1. bare W(110), Si2Cl6 adsorbed on a full inhibitor layer of butanethiol (bound by BuSH → C4H9* + S* + ½ H2; 2.7 per nm²), less one molecule per cell,, 1.48 nm² cell, gas at 10 Pa: transition-state theory on r2SCAN+rVV10 (remark: not checked against measurements; with estimated vibrations) log10 of the equilibrium fractional coverage by the intact molecule, ignoring reactions (400 °C) -9.8
2. amorphous HfO2 with 6.7 OH/nm², tetrakis(dimethylamido)hafnium adsorbed on a full inhibitor layer of ethanethiol (bound by EtSH + OH* → C2H5S* + H2O; 3.3 per nm²), lateral cell area 1.19 nm², under 10 Pa of gas: transition-state theory on rev-vdW-DF2//r2SCAN+rVV10 (remark: not checked against measurements; one patch of a glass that a learned potential made; with estimated vibrations) log10 of the equilibrium fractional coverage by the intact molecule, ignoring reactions (250 °C) -16.0
3. amorphous Si3N4 with 4.3 NH2 and 4.3 NH per nm², tetrakis(dimethylamido)hafnium adsorbed on a full inhibitor layer of pivalic acid (bound by tBuCOOH + NH2* → C5H9O2* + NH3; 3.4 per nm²), 1.16 nm² cell, gas at 10 Pa: transition-state theory on rev-vdW-DF2//r2SCAN+rVV10 (remark: not checked against measurements; one patch of a glass that a learned potential made; the slab has a lower form; with estimated vibrations) log10 of the equilibrium fractional coverage by the intact molecule, ignoring reactions (250 °C) -10.5
4. Ru(0001) (clean surface), dicarbonyl(cyclopentadienyl)(ethyl)ruthenium adsorbed on a full inhibitor layer of bis(dimethylamino)dimethylsilane (bound by SiMe2(NMe2)2 → SiC6H17N2* + ½ H2; 1.9 per nm²), lateral cell area 1.57 nm², under 10 Pa of gas: transition-state theory on r2SCAN+rVV10 (remark: not checked against measurements; with estimated vibrations) log10 of the equilibrium fractional coverage by the intact molecule, ignoring reactions (250 °C) -8.5
5. amorphous SiO2 with 4.1 OH/nm², HfCl4 adsorbed on a full inhibitor layer of tris(dimethylamino)(methyl)silane (bound by SiMe(NMe2)3 + H* → SiC5H15N2* + C2H7N; 1.4 per nm²), less one molecule per cell,, lateral cell area 1.45 nm², under 10 Pa of gas: transition-state theory on rev-vdW-DF2//r2SCAN+rVV10 (remark: not checked against measurements; one patch of a glass that a learned potential made; the slab has a lower form; with estimated vibrations) log10 of the equilibrium fractional coverage by the intact molecule, ignoring reactions (250 °C) -2.5
6. wurtzite-structure (B4) CoO(0001) with 5.7 bridging OH per nm², standing in for the native oxide of cobalt, MoCl5 adsorbed on a full inhibitor layer of butanethiol (bound by BuSH + OH* → C4H9S* + H2O; 5.7 per nm²), lateral cell area 1.40 nm², under 10 Pa of gas: transition-state theory on r2SCAN+rVV10 (remark: not checked against measurements; with estimated vibrations) log10 of the equilibrium fractional coverage by the intact molecule, ignoring reactions (400 °C) -8.0
7. Cu2O(100) with 5.6×10¹⁴ cm⁻² bridging OH (copper native oxide model), MoCl5 adsorbed on a full inhibitor layer of (dimethylamino)trimethylsilane (bound by SiMe3(NMe2) + H* → SiC3H9* + C2H7N; 2.8 per nm²), less one molecule per cell,, lateral cell area 1.43 nm², under 10 Pa of gas: transition-state theory on HSE06-D3(BJ)//r2SCAN+rVV10 (remark: not checked against measurements; its electronic state is in doubt; with estimated vibrations) log10 of the equilibrium fractional coverage by the intact molecule, ignoring reactions (400 °C) 0.0
8. clean (100)-oriented TiN surface, bis(cyclopentadienyl)dihydridomolybdenum adsorbed on a full inhibitor layer of acetylacetone (enol) (bound by Hacac → C5H7O2* + ½ H2; 3.4 per nm²), lateral cell area 1.78 nm², under 10 Pa of gas: transition-state theory on optB88-vdW//r2SCAN+rVV10 (remark: not checked against measurements; with estimated vibrations) log10 of the equilibrium fractional coverage by the intact molecule, ignoring reactions (250 °C) -7.1
9. bare Cu(111), tricarbonyl(trimethylenemethane)ruthenium adsorbed on a full inhibitor layer of pivalic acid (bound by tBuCOOH → C5H9O2* + ½ H2; 3.4 per nm²), 1.48 nm² cell, gas at 10 Pa: transition-state theory on r2SCAN+rVV10 (remark: not checked against measurements; with estimated vibrations) log10 of the equilibrium fractional coverage by the intact molecule, ignoring reactions (250 °C) -10.1
10. Pt(111) (clean surface), tetrakis(dimethylamido)hafnium adsorbed on a full inhibitor layer of trimethoxy(propyl)silane (bound by Si(nPr)(OMe)3 → SiC6H15O3* + ½ H2; 1.8 per nm²), lateral cell area 1.67 nm², under 10 Pa of gas: transition-state theory on r2SCAN+rVV10 (remark: not checked against measurements; with estimated vibrations) log10 of the equilibrium fractional coverage by the intact molecule, ignoring reactions (250 °C) -9.0
11. Mo(110) (clean surface), tricarbonyl(trimethylenemethane)ruthenium adsorbed on a full inhibitor layer of 3-hexyne (bound by hexyne → C6H9* + ½ H2; 3.3 per nm²), lateral cell area 1.54 nm², under 10 Pa of gas: transition-state theory on rev-vdW-DF2//r2SCAN+rVV10 (remark: not checked against measurements; with estimated vibrations) log10 of the equilibrium fractional coverage by the intact molecule, ignoring reactions (250 °C) -10.4
12. amorphous TiO2 with 4.1 OH per nm², TiCl4 adsorbed on a full inhibitor layer of aniline (bound by aniline + OH* → C6H6N* + H2O; 2.7 per nm²), less one molecule per cell,, 1.46 nm² cell, gas at 10 Pa: transition-state theory on rev-vdW-DF2//r2SCAN+rVV10 (remark: not checked against measurements; one patch of a glass that a learned potential made; with estimated vibrations) log10 of the equilibrium fractional coverage by the intact molecule, ignoring reactions (250 °C) 0.0
13. hydroxylated monoclinic ZrO2 (-111) surface with a bridging OH density of 4.5 nm⁻², bis(ethylbenzene)molybdenum adsorbed, lateral cell area 1.33 nm², under 10 Pa of gas: transition-state theory on r2SCAN+rVV10 (remark: not checked against measurements) log10 of the equilibrium fractional coverage by the intact molecule, ignoring reactions (250 °C) -4.1
14. amorphous Al2O3 with 7.2 OH/nm², MoO2Cl2 adsorbed on a full inhibitor layer of phenol (bound by phenol + OH* → C6H5O* + H2O; 3.6 per nm²), less one molecule per cell,, lateral cell area 1.11 nm², under 10 Pa of gas: transition-state theory on HSE06-D3(BJ)//r2SCAN+rVV10 (remark: not checked against measurements; one patch of a glass that a learned potential made; the slab has a lower form; with estimated vibrations) log10 of the equilibrium fractional coverage by the intact molecule, ignoring reactions (400 °C) -5.3
15. amorphous MoO3 with 4.1 × 10¹⁴ OH/cm² (model of Mo native oxide), MoCl5 adsorbed on a full inhibitor layer of 3-hexyne (bound by hexyne + H* → C6H11*; 2.7 per nm²), lateral cell area 1.46 nm², under 10 Pa of gas: transition-state theory on optB88-vdW//r2SCAN+rVV10 (remark: not checked against measurements; one patch of a glass that a learned potential made; with estimated vibrations) log10 of the equilibrium fractional coverage by the intact molecule, ignoring reactions (400 °C) -7.8
16. amorphous Ta2O5 with 4.7 OH/nm², H2O adsorbed on a full inhibitor layer of butanethiol (bound by BuSH + OH* → C4H9S* + H2O; 3.1 per nm²), lateral cell area 1.27 nm², under 10 Pa of gas: transition-state theory on ωB97M-V//r2SCAN+rVV10 (remark: r2SCAN+rVV10 missed its lab check on layers' densities and losses; one patch of a glass that a learned potential made; the slab has a lower form) log10 of the equilibrium fractional coverage by the intact molecule, ignoring reactions (250 °C) -4.2